Calculated properties

We ran DFT (PBEsol) on La2AgSi (Fm-3m, no. 225) and found that its lowest optical phonon frequency at Γ (imaginary shown as negative) is 72.79 cm-1.